Q: What does r²SCAN+SOC give for the neutral point defect Bi_La (next to 2 Bi, 8 La and 2 Sn) in BiSnLa6 (P4/mmm) (calculated in a cell of 32 atoms)?
A: The electronic density of states near the Fermi level (within about 0.4 eV) is 1.127 states/eV per atom.

Q: What does DFT-LDA give for ReMo2TaSe8 (Pmm2)?
A: The electronic density of states near the Fermi level (within about 0.4 eV) is 0.435 states/eV per atom.

Task: estimate the TM result for Ti5Si4 (P41212).
Answer: electronic density of states near the Fermi level (within about 0.4 eV) 0.627 states/eV per atom

Task: estimate the N12 result for the point defect P_O in CoPtO2 delafossite (1 out of 14).
Answer: electronic density of states near the Fermi level (within about 0.4 eV) 0.455 states/eV per atom

Task: estimate the optB88-vdW result for SnTa3 (Pm-3n).
Answer: electronic density of states near the Fermi level (within about 0.4 eV) 1.005 states/eV per atom

Q: What does MS-B86bl give for ordered Sn0.125Ge0.75Si0.125 (R3m)?
A: The electronic density of states near the Fermi level (within about 0.4 eV) is 0.039 states/eV per atom.

Q: What does r²SCAN+D3(BJ) give for the neutral point defect H_i in VW3S5Se3 (P3m1) (calculated in a cell of 36 atoms)?
A: The electronic density of states near the Fermi level (within about 0.4 eV) is 0.099 states/eV per atom, the spin polarisation in the vicinity of the Fermi level is -21.61 %, the total spin magnetic moment of the cell is 1.751 Bohr magnetons and the largest on-site spin moment is 0.503 Bohr magnetons.

Task: estimate the rev-vdW-DF2 result for Y3Ru2Ni (P4/mmm).
Answer: electronic density of states near the Fermi level (within about 0.4 eV) 0.554 states/eV per atom

Q: What does DFT (PBEsol) give for Sn2Mn (I4/mcm)?
A: The electronic density of states near the Fermi level (within about 0.4 eV) is 0.618 states/eV per atom, the spin polarisation in the vicinity of the Fermi level is -27.76 % and the largest on-site spin moment is 2.172 Bohr magnetons.
When Sn2Mn (I4/mcm) is measured, the ordered moment is 2.36 μB (CuAl2 (C16) type, for Mn, 77 K, neutron diffraction).

Q: What does r2SCAN meta-GGA give for Ge substituting for Al (next to 1 N) in In3Al2N4As (Cm) (1 in 6)?
A: The electronic density of states near the Fermi level (within about 0.4 eV) is 0.063 states/eV per atom.

Q: What does rVV10 give for TiWZr2Te8 (P-1)?
A: The electronic density of states near the Fermi level (within about 0.4 eV) is 0.593 states/eV per atom.

Q: What does optB86b-vdW give for the point defect In_Ga in Ga2Ti6P (P-62m) (1 out of 6)?
A: The electronic density of states near the Fermi level (within about 0.4 eV) is 1.020 states/eV per atom.

Q: What does TM give for the neutral point defect V_Ga (site 1 of 5) in Ga12AgY3 (P4/mmm) (calculated in a cell of 32 atoms)?
A: The electronic density of states near the Fermi level (within about 0.4 eV) is 0.366 states/eV per atom.

Q: What does HSE06 hybrid DFT give for the neutral point defect V_N (site 1 of 4) in Zr8CN7 (P4/mmm) (calculated in a cell of 32 atoms)?
A: The electronic density of states near the Fermi level (within about 0.4 eV) is 0.288 states/eV per atom.

Task: estimate the DFT (PBEsol) result for a neutral Y vacancy in rhombohedral Y2Fe17 (R-3m) (38-atom cell).
Answer: electronic density of states near the Fermi level (within about 0.4 eV) 1.303 states/eV per atom, spin polarisation in the vicinity of the Fermi level 1.33 %, total spin magnetic moment of the cell 64.28 Bohr magnetons and largest on-site spin moment 2.542 Bohr magnetons

Q: What does r2SCAN meta-GGA give for SnIn3Pd12 (P4/mmm)?
A: The electronic density of states near the Fermi level (within about 0.4 eV) is 0.669 states/eV per atom.